Within HSE06 + SOC, electrons in CaCrO4 (Cmcm) is found to have a Seebeck coefficient at 900 K and a carrier concentration of 1e+18 cm⁻³ of -867 μV K⁻¹, a Seebeck coefficient at 900 K and a carrier concentration of 1e+19 cm⁻³ of -668 μV K⁻¹, a Seebeck coefficient at 900 K and a carrier concentration of 1e+20 cm⁻³ of -470 μV K⁻¹ and a Seebeck coefficient at 900 K and a carrier concentration of 1e+21 cm⁻³ of -272 μV K⁻¹.

Within r²SCAN + SOC, p-type transport in MgAlO₅P (P2₁/c) (remark: The holes are so heavy that they may hop rather than move in bands, which the calculation assumes) is found to have a Seebeck coefficient at 900 K and a carrier concentration of 1e+18 cm⁻³ of 836 μV K⁻¹, a Seebeck coefficient at 900 K and a carrier concentration of 1e+19 cm⁻³ of 638 μV K⁻¹, a Seebeck coefficient at 900 K and a carrier concentration of 1e+20 cm⁻³ of 439 μV K⁻¹ and a Seebeck coefficient at 900 K and a carrier concentration of 1e+21 cm⁻³ of 241 μV K⁻¹.

N-type conduction in K₃As (P6₃/mmc) was studied in r²SCAN + SOC (remark: The undoped crystal's own electrons and holes change the coefficient by 10 μV/K or more up to 10¹⁸ per cm³ at 600 K and up to 10¹⁹ at 900 K, and the second set's often at heavier doping and lower temperature too. Those values hang on the gap, and on giving electrons and holes the same relaxation time. r2SCAN usually makes a gap too narrow. HSE06 gives these bands a gap of 0.71 eV), where its Seebeck coefficient at 900 K and a carrier concentration of 1e+18 cm⁻³ equals -232 μV K⁻¹, its Seebeck coefficient at 900 K and a carrier concentration of 1e+19 cm⁻³ equals -204 μV K⁻¹ and its Seebeck coefficient at 900 K and a carrier concentration of 1e+20 cm⁻³ equals -90 μV K⁻¹.

Within HSE06 + SOC, electrons in LaAg3Se3 (R-3) is found to have a Seebeck coefficient at 900 K and a carrier concentration of 1e+18 cm⁻³ of -435 μV K⁻¹, a Seebeck coefficient at 900 K and a carrier concentration of 1e+19 cm⁻³ of -243 μV K⁻¹ and a Seebeck coefficient at 900 K and a carrier concentration of 1e+20 cm⁻³ of -91 μV K⁻¹.

P-type transport in ScCuAs₂O₇ (C2) was studied in r²SCAN + SOC (remark: The undoped crystal's own electrons and holes change the coefficient by 10 μV/K or more up to 10¹⁹ per cm³ at 600 K and up to 10²⁰ at 900 K, and the second set's often at heavier doping and lower temperature too. Those values, of which some even have their sign reversed, hang on the gap, and on giving electrons and holes the same relaxation time. r2SCAN usually makes a gap too narrow. HSE06 gives these bands a gap of 2.11 eV; The holes are so heavy that they may hop rather than move in bands, which the calculation assumes), where its Seebeck coefficient at 900 K and a carrier concentration of 1e+18 cm⁻³ equals -302 μV K⁻¹, its Seebeck coefficient at 900 K and a carrier concentration of 1e+19 cm⁻³ equals -290 μV K⁻¹, its Seebeck coefficient at 900 K and a carrier concentration of 1e+20 cm⁻³ equals 198 μV K⁻¹ and its Seebeck coefficient at 900 K and a carrier concentration of 1e+21 cm⁻³ equals 210 μV K⁻¹.

Within r²SCAN + SOC, holes in rhombohedral Ca3SiO5 (R3m) is found to have a Seebeck coefficient at 900 K and a carrier concentration of 1e+18 cm⁻³ of 804 μV K⁻¹, a Seebeck coefficient at 900 K and a carrier concentration of 1e+19 cm⁻³ of 606 μV K⁻¹, a Seebeck coefficient at 900 K and a carrier concentration of 1e+20 cm⁻³ of 408 μV K⁻¹ and a Seebeck coefficient at 900 K and a carrier concentration of 1e+21 cm⁻³ of 214 μV K⁻¹.

P-type transport in Sr₂P₂Se₆ (P2₁/c) was studied in r²SCAN + SOC, where its Seebeck coefficient at 900 K and a carrier concentration of 1e+18 cm⁻³ equals 757 μV K⁻¹, its Seebeck coefficient at 900 K and a carrier concentration of 1e+19 cm⁻³ equals 558 μV K⁻¹, its Seebeck coefficient at 900 K and a carrier concentration of 1e+20 cm⁻³ equals 360 μV K⁻¹ and its Seebeck coefficient at 900 K and a carrier concentration of 1e+21 cm⁻³ equals 165 μV K⁻¹.

P-type transport in kappa-Ga₂O₃ was studied in r²SCAN + SOC (remark: The holes are so heavy that they may hop rather than move in bands, which the calculation assumes), where its Seebeck coefficient at 900 K and a carrier concentration of 1e+18 cm⁻³ equals 877 μV K⁻¹, its Seebeck coefficient at 900 K and a carrier concentration of 1e+19 cm⁻³ equals 679 μV K⁻¹, its Seebeck coefficient at 900 K and a carrier concentration of 1e+20 cm⁻³ equals 481 μV K⁻¹ and its Seebeck coefficient at 900 K and a carrier concentration of 1e+21 cm⁻³ equals 284 μV K⁻¹.

Within HSE06 + SOC, p-type transport in Ti₂HfO₆ (C2/m) is found to have a Seebeck coefficient at 900 K and a carrier concentration of 1e+18 cm⁻³ of 874 μV K⁻¹, a Seebeck coefficient at 900 K and a carrier concentration of 1e+19 cm⁻³ of 676 μV K⁻¹, a Seebeck coefficient at 900 K and a carrier concentration of 1e+20 cm⁻³ of 478 μV K⁻¹ and a Seebeck coefficient at 900 K and a carrier concentration of 1e+21 cm⁻³ of 284 μV K⁻¹.

Within r²SCAN + SOC, electrons in ScAl(BO3)2 (R-3) is found to have a Seebeck coefficient at 900 K and a carrier concentration of 1e+18 cm⁻³ of -875 μV K⁻¹, a Seebeck coefficient at 900 K and a carrier concentration of 1e+19 cm⁻³ of -677 μV K⁻¹, a Seebeck coefficient at 900 K and a carrier concentration of 1e+20 cm⁻³ of -478 μV K⁻¹ and a Seebeck coefficient at 900 K and a carrier concentration of 1e+21 cm⁻³ of -280 μV K⁻¹.

N-type conduction in PdAg₂P₂O₇ (C2/c) was studied in HSE06 + SOC, where its Seebeck coefficient at 900 K and a carrier concentration of 1e+18 cm⁻³ equals -743 μV K⁻¹, its Seebeck coefficient at 900 K and a carrier concentration of 1e+19 cm⁻³ equals -545 μV K⁻¹, its Seebeck coefficient at 900 K and a carrier concentration of 1e+20 cm⁻³ equals -346 μV K⁻¹ and its Seebeck coefficient at 900 K and a carrier concentration of 1e+21 cm⁻³ equals -146 μV K⁻¹.

P-type transport in Y₂CaS₄ (Pnma) was studied in HSE06 + SOC, where its Seebeck coefficient at 900 K and a carrier concentration of 1e+18 cm⁻³ equals 647 μV K⁻¹, its Seebeck coefficient at 900 K and a carrier concentration of 1e+19 cm⁻³ equals 449 μV K⁻¹, its Seebeck coefficient at 900 K and a carrier concentration of 1e+20 cm⁻³ equals 255 μV K⁻¹ and its Seebeck coefficient at 900 K and a carrier concentration of 1e+21 cm⁻³ equals 92 μV K⁻¹.